| Crystal | Symmetry | Functional | Position of the strongest Raman peak [cm^-1] | Scattering efficiency S of the strongest band at Raman shifts above 50 cm⁻¹ [10⁻⁹ per cm and steradian] | Combined scattering efficiency of all Raman peaks above 50 cm⁻¹ (longitudinal optical phonons omitted) [10⁻⁹ per cm and steradian] | Integrated intensity of the strongest Raman mode normalized to the total spectral area [%] | Highest Γ-point phonon frequency without LO–TO splitting [cm^-1] |
|---|---|---|---|---|---|---|---|
| PrRbSe4Si | P2_1, #4 | r2SCAN+rVV10 | 231 | 720.6 | 1952.7 | 37 | 455 |